Formula, Symmetry, Case, Functional, Remark, Surface energy γ [J/m^2]
SrLaPd2As2, "P-3m1, #164", "(11-20) surface plane, thickness t = 8.6 Å", HSE, doubtful: it includes the strain energy of another functional's geometry, 1.11
Rb2LiVS4, "Fddd, #70", "(010) surface plane, thickness t = 16.3 Å", DFT-LDA, doubtful: it includes the strain energy of another functional's geometry, 0.29
CsBr, "P63/mmc, #194", "(11-20) surface plane, thickness t = 12.4 Å", HSE12, doubtful: it includes the strain energy of another functional's geometry, 0.16
Sc5Ru4In, "P4/mmm, #123", "(110) surface plane, thickness t = 4.5 Å", GGA-PBEsol, -, 1.77
AuRhO2, P63/mmc, "(10-10) surface, 13.3 Å film", r²SCAN, -, 1.22
Ru4PdSi5, "P4/mmm, #123", "(110) surface plane, thickness t = 8.2 Å", GGA-PBEsol, -, 1.59
La5NS4, I4/mmm, "(100) surface, 8.1 Å film", GGA-PBEsol, -, 0.98
FrAgF5, "C2/m, #12", "(100) surface plane, thickness t = 8.9 Å", HSE, doubtful: it includes the strain energy of another functional's geometry, 0.07